DFT results

Within DD-r2SCAN, Hf on Al's site next to N on O's site in rhombohedral LaAlO3 (R-3c) (in its lowest form at each charge) (remark: rough, as the host's stress is far from linear; not checked against measurements) is found to have a pressure coefficient of the (+2/0) transition level relative to the valence band maximum of -3 meV/GPa and a pressure coefficient of the (+2/0) transition level relative to the conduction band, as depth below the CBM of -6 meV/GPa.

Within r2SCAN+rVV10, atomic sulfur (one atom) on a freestanding monolayer h-BN nanosheet with a single B-site vacancy (at the transition state for passing through) is found to have a harmonic wavenumber ν̃ of the highest-frequency guest mode (rigid membrane) of 578 cm^-1, a harmonic frequency of the adsorbate's 2nd highest mode (frozen substrate) of 532 cm^-1 and a harmonic wavenumber of the guest with the sheet held still, 3rd highest mode, negative if imaginary of -424 cm^-1.

Titanium on the gallium site in zinc blende gallium phosphide (F-43m) (charge 0, spin 1/2, about D2 symmetry, nucleus: P with 3 Ga at 2.35 to 2.37 Å and 1 Ti at 2.42 Å, 2.42 Å from the atom with the most spin, mean of 4 alike) was studied in HSE06 (remark: the isotropic part lacks core polarization), where its isotropic ³¹P hyperfine coupling constant equals -52.6 MHz and its axial hyperfine parameter b of phosphorus-31 (with A∥ = a + 2b) equals -3.59 MHz.

Within rev-vdW-DF2, SiH2I2 on Si-terminated tetragonal WSi2(112) in the presence of preadsorbed bromine (6.4 × 10¹⁴ atoms/cm²) (1.24 nm² cell) (remark: the surface itself rearranges; the layer has a lower arrangement that the search missed) is found to have a net charge of the adsorbed species by Bader analysis of 0.02 e, an adsorbate-induced work function change of 0.10 eV and an upper end of the adsorbate's harmonic vibrational spectrum of 2203 cm^-1.